Simulation summary

Li2PdAl (#216)
functional: AM05
computed band-gap energy: 0.0 eV

BaLaSn2O6 (#155), at 6 GPa
functional: BLYP
computed band-gap energy: 0.0 eV

sodium hydride (NaH) (#225)
functional: HSE06@PBE
computed band-gap energy: 4.9 eV

Sn4ZnS5 (#139), at 1.5 GPa
functional: HSE06 hybrid DFT
computed band-gap energy: 0.3 eV

2H-CuInO2 (P63/mmc)
functional: HSE06 hybrid DFT
computed band-gap energy: 1.5 eV

PtSSe, two-dimensional crystal
functional: HSE03
computed band-gap energy: 2.1 eV

Ca4AsI5 (I4/mmm)
functional: revPBE+D3(BJ)
computed band-gap energy: 2.0 eV

Zr4Co7Ge6 (Im-3m), +0.5% uniaxial strain along [001]
functional: DFT (PBE)
computed band-gap energy: 0.0 eV

ordered In0.5Ga0.5P0.5Sb0.5 (#160)
functional: SCAN
computed band-gap energy: 0.0 eV

TiRu (R-3m)
functional: LAK
computed band-gap energy: 0.0 eV
lab value: TiRu (B2, Pm-3m): band gap 0 eV (a metal, no gap)

ordered NbW0.5Mo0.5S4 (#25), +3% biaxial strain in the (010) plane
functional: GFN1-xTB (tight binding)
remark: doubtful: it relaxed to a cell whose proportions differ from the given one's by over 8%
computed band-gap energy: 0.0 eV

ordered Hf0.75Zr0.25Se0.75S0.25Te (#8), -0.8% uniaxial strain along [010]
functional: PBE+D3(BJ)
computed band-gap energy: 0.0 eV